DFT results

Calculations on gaseous BCl2(dmp)⁺ (doublet, cation of: dichloro(3-dimethylaminopropyl)borane) with ωB97X-D3(BJ) yield an angle subtended at B by C and N of 93 deg, a Cl-B-Cl bond angle of 119 deg, a minimum Cl-B-N angle of 115 deg and a maximum bond angle θ(Cl-B-N) of 118 deg.